Computed values

| compound | space group | functional | remark | shear modulus (Hill average) [GPa] | Young's modulus (Hill average) [GPa] | elastic constant C11 [GPa] | elastic constant C12 [GPa] | elastic constant C13 [GPa] | elastic constant C33 [GPa] |
|---|---|---|---|---|---|---|---|---|---|
| CrAuPd$_{6}$ | P4/mmm | MACE-MPA-0 (machine-learned potential) | not the ground state | 53.47 | 142.7 | 231.6 | 78.59 | 125.0 | 172.1 |